Computed values

r2SCAN+rVV10 gives the reaction GeH2(g) + H* → GeH3* (insertion in a surface bond) at a surface Si atom that is rebonded to a step on hydrogen-terminated Si(001)-2×1 surface with SB steps in the rebonded configuration (4.73 nm² surface cell) a TS distance between the Ge and Si atoms that become bonded of 2.41 Å, a TS distance between the Ge and H atoms that become bonded of 1.71 Å, a transition-state interatomic distance of the Si–H bond broken in the reaction of 1.80 Å and a lower limit of the transition-state imaginary frequency of 266 1/cm.